First-principles data

Compound, Case, Method, Remark, Product-state bond length of the newly formed W–O bond [Å]
amorphous Al₂O₃ with 7.2 OH/nm², "reaction O-H* + WF6 → O-WF5* + HF (first ligand exchange), 1.11 nm² supercell", r2SCAN+rVV10, one patch of a glass that a learned potential made; other bonds change too, 1.76